DFT results

Compound, Symmetry, Case, Functional, Theoretical band gap [eV]
InGa2Sb3, Imm2, -, TASK, 0.46
Rb2LaBiTe2S2, No. 10, -, HSE, 2.52
TiIrRhGa, F-43m, -, WC, 0.00
Cd2Zn4SeS5, No. 1, uniaxially strained by +3% along [001], DD-RSH-CAM, 3.13
K2LiIrCl6, No. 87, -, GGA-PBEsol, 1.63
Co3SiAl2, No. 123, -, r2SCAN+SOC, 0.00
Rb2LuInI6, No. 225, -, r²SCAN, 2.77
Nb2V3Al, R-3m, +1.2% biaxial strain in the (11-20) plane, HSE, 0.00
ordered GaSb0.5P0.5, No. 115, -, HSE, 0.81
C4O6, P21/c, -, HISS, 5.89
Ni2Sn3, No. 194, -, HSE, 0.00
ZrPtGa, No. 194, -, HISS+SOC, 0.00
Rh5Zn, No. 65, -, HSE, 0.00
Pd2Au, Immm, -, rSCAN, 0.00
SrSbS2Cl, No. 12, -, DD-r2SCANH, 2.72
ZrVB4, No. 191, 1/1 SL, HISS, 0.00